Calculated properties

Task: estimate the ωB97M-V//PBE0-D3(BJ) result for the gas-phase reaction AlMe2(OiPr) + HF → AlMe2F + iPrOH (remark: not checked against measurements).
Answer: enthalpy of reaction at 298 K -50.9 kJ/mol, ΔG_r at 298 K and 1 bar -62 kJ/mol, ΔG_r at 500 K and 1 bar -71 kJ/mol and ΔG_r at 700 K and 1 bar -80 kJ/mol